formula  space group  case  functional  remark  result
NaGaTe2  #140  (110)-oriented surface  band alignment in G0W0 (on r²SCAN's bands)  about 1.6 eV more on a face of like energy  ionization energy (G0W0) 4.74 eV; depth of the G0W0 quasiparticle conduction band edge below the vacuum level 3.49 eV; O₂/H₂O redox energy at pH 7 relative to the G0W0 quasiparticle VBM -0.51 eV
AsS<sub>2</sub>  No. 5  (001) face  band alignment in G0W0 (on r²SCAN's bands)  -  ionization energy (G0W0) 6.22 eV; depth of the G0W0 conduction band minimum below the vacuum level at the most stable surface 3.87 eV
α-CsSO<sub>2</sub>F  -  (210) face  band alignment in G0W0 (on r²SCAN's bands)  -  ionization energy (G0W0) 8.46 eV; depth of the G0W0 conduction band minimum below the vacuum level at the most stable surface -0.03 eV
Bi2O2(SO3)  P1  (11-1) surface  band alignment in G0W0 (on r²SCAN's bands)  -  ionization energy (G0W0) 7.83 eV; depth of the G0W0 conduction band minimum below the vacuum level at the most stable surface 4.19 eV
SnIrSe  No. 61  (001) face, against: InP  band alignment in G0W0 (on r²SCAN's bands)  about 0.6 eV less on a face of like energy  ionization energy (G0W0) 5.82 eV; depth of the G0W0 quasiparticle conduction band edge below the vacuum level 4.72 eV; E<sub>v</sub>(InP) − E<sub>v</sub> (G0W0, lowest-energy facet) -0.17 eV; limiting band-offset barrier for carriers from InP (G₀W₀) -0.19 eV
KGaSb<sub>4</sub>  No. 62  (001) face  band alignment in G0W0 (on r²SCAN's bands)  from the mean of two faces 1.3 eV apart  ionization energy (G0W0) 4.46 eV; depth of the G0W0 quasiparticle conduction band edge below the vacuum level 3.55 eV; height of the G0W0 conduction band minimum above the proton reduction level at pH 7 0.47 eV; O₂/H₂O redox energy at pH 7 relative to the G0W0 quasiparticle VBM -0.79 eV; G₀W₀ minimum band-edge margin for overall water splitting at neutral pH on the lowest-energy surface -0.79 eV
PbTi<sub>2</sub>O<sub>6</sub>  No. 60  (311) face  band alignment in G0W0 (on r²SCAN's bands)  about 0.6 eV less on a face of like energy  ionization energy (G0W0) 8.50 eV; depth of the G0W0 conduction band minimum below the vacuum level at the most stable surface 5.21 eV
Ba<sub>2</sub>GeP<sub>2</sub>  No. 14  (11-1) face  band alignment in G0W0 (on r²SCAN's bands)  about 0.4 eV more on a face of like energy  ionization energy (G0W0) 3.49 eV; depth of the G0W0 conduction band minimum below the vacuum level at the most stable surface 2.41 eV
Na3BiO4  P2/c  (10-1) surface, atoms: as cut, against: water  band alignment in G0W0 (on r²SCAN's bands)  -  ionization energy (G0W0) 6.89 eV; depth of the G0W0 quasiparticle conduction band edge below the vacuum level 3.58 eV; height of the G0W0 conduction band minimum above the proton reduction level at pH 7 0.44 eV; O₂/H₂O redox energy at pH 7 relative to the G0W0 quasiparticle VBM 1.63 eV; limiting overpotential available for photocatalytic splitting of neutral water from G_0W_0 band edges 0.44 eV
CdGa<sub>2</sub>Se<sub>2</sub>  No. 166  (0001) face  band alignment in G0W0 (on r²SCAN's bands)  -  ionization energy (G0W0) 5.27 eV; depth of the G0W0 quasiparticle conduction band edge below the vacuum level 4.27 eV; E<sub>v</sub>(GaAs) − E<sub>v</sub> (G0W0, lowest-energy facet) -0.46 eV; limiting band-offset barrier for carriers from GaAs (G₀W₀) -0.46 eV; ΔE<sub>c</sub> relative to GaAs (G0W0, most stable surface) -0.10 eV
cubic SrZrO3  Pm-3m  (100) surface  band alignment in G0W0 (on r²SCAN's bands)  about 1.3 eV more on a face of like energy; the crystal distorts in a learned potential  ionization energy (G0W0) 6.01 eV; depth of the G0W0 conduction band minimum below the vacuum level at the most stable surface 0.49 eV
TlPt<sub>2</sub>Se<sub>3</sub>  No. 164  (0001) face  band alignment in G0W0 (on r²SCAN's bands)  -  ionization energy (G0W0) 4.96 eV; depth of the G0W0 quasiparticle conduction band edge below the vacuum level 4.31 eV; height of the G0W0 conduction band minimum above the proton reduction level at pH 7 -0.28 eV; O₂/H₂O redox energy at pH 7 relative to the G0W0 quasiparticle VBM -0.29 eV; G₀W₀ minimum band-edge margin for overall water splitting at neutral pH on the lowest-energy surface -0.29 eV
AgBi<sub>5</sub>Nb<sub>4</sub>O<sub>18</sub>  No. 8  (151) face  band alignment in G0W0 (on r²SCAN's bands)  from the mean of two unlike faces  ionization energy (G0W0) 7.35 eV; depth of the G0W0 quasiparticle conduction band edge below the vacuum level 3.66 eV
KSmS<sub>2</sub>  No. 166  (10-14) face  band alignment in G0W0 (on r²SCAN's bands)  4f levels left out  ionization energy (G0W0) 6.15 eV; depth of the G0W0 quasiparticle conduction band edge below the vacuum level 2.23 eV; height of the G0W0 conduction band minimum above the proton reduction level at pH 7 1.79 eV; O₂/H₂O redox energy at pH 7 relative to the G0W0 quasiparticle VBM 0.89 eV; G₀W₀ minimum band-edge margin for overall water splitting at neutral pH on the lowest-energy surface 0.89 eV
BiNb<sub>2</sub>O<sub>6</sub>F  No. 74  (110) face  band alignment in G0W0 (on r²SCAN's bands)  the crystal distorts in a learned potential  ionization energy (G0W0) 8.09 eV; depth of the G0W0 quasiparticle conduction band edge below the vacuum level 4.55 eV; height of the G0W0 conduction band minimum above the proton reduction level at pH 7 -0.52 eV; O₂/H₂O redox energy at pH 7 relative to the G0W0 quasiparticle VBM 2.83 eV; G₀W₀ minimum band-edge margin for overall water splitting at neutral pH on the lowest-energy surface -0.52 eV
InAsSe  No. 62  (001) face  band alignment in G0W0 (on r²SCAN's bands)  -  ionization energy (G0W0) 5.89 eV; depth of the G0W0 quasiparticle conduction band edge below the vacuum level 4.55 eV; height of the G0W0 conduction band minimum above the proton reduction level at pH 7 -0.53 eV; O₂/H₂O redox energy at pH 7 relative to the G0W0 quasiparticle VBM 0.63 eV; G₀W₀ minimum band-edge margin for overall water splitting at neutral pH on the lowest-energy surface -0.53 eV